DFT results

- Mo(acac)3-based thermal ALD of molybdenum on molybdenum (110) with HCOOH as the reactant gas, doses: 10 Pa for 2 s then 100 Pa for 10 s, with 5 s purges, acac: acetylacetonate: a mean-field microkinetic model on RPBE//rev-vdW-DF2 (worse than guessing on published processes) (remark: this model missed its lab check; the precursor already loosens a ligand as it lands; the model has no sink for the precursor's carbon, so any that stays limits growth; saturation is unsure, as dense layers rebuild the surface; self-limited growth) net Mo loading per cycle at T = 400 °C 0.69 atoms/nm²